CaMg2Ir in Cmcm by DFT-r2SCAN => formation energy from the elements -0.4 eV atom⁻¹
SrPt2GaAl in I-4m2 by MACE-MPA-0 (machine-learned potential) => formation energy from the elements -0.9 eV atom⁻¹
Rh2Co3 in R-3m by optPBE-vdW (remark: doubtful: it includes the strain energy of another functional's geometry) => formation energy from the elements 0.1 eV atom⁻¹
La4Zn2O in I4/mmm by DFT (LDA) (remark: doubtful: it includes the strain energy of another functional's geometry) => formation energy from the elements -1.0 eV atom⁻¹
NbV5Ni2 in P-4m2 by SevenNet-0 (machine-learned potential) => formation energy from the elements -0.1 eV atom⁻¹
Ti3MnPd4 in P4/mmm by WC (remark: doubtful: it includes the strain energy of another functional's geometry) => formation energy from the elements -0.6 eV atom⁻¹
La4Po3Te in Pm-3m by rev-vdW-DF2 => formation energy from the elements -1.3 eV atom⁻¹
Rh3NiB2 in C2/m by N12 (remark: doubtful: it includes the strain energy of another functional's geometry) => formation energy from the elements -0.3 eV atom⁻¹
Ag3O4 in P21/c by MACE-MPA-0 (machine-learned potential) => formation energy from the elements -0.2 eV atom⁻¹
TaPt8 in I4/mmm by BEEF-vdW (remark: doubtful: it includes the strain energy of another functional's geometry) => formation energy from the elements -0.4 eV atom⁻¹
AgAuGa2Se4 in I-4 by DFT-r2SCAN => formation energy from the elements -0.5 eV atom⁻¹
HfFe5B2 in Immm by DFT-r2SCAN => formation energy from the elements -0.3 eV atom⁻¹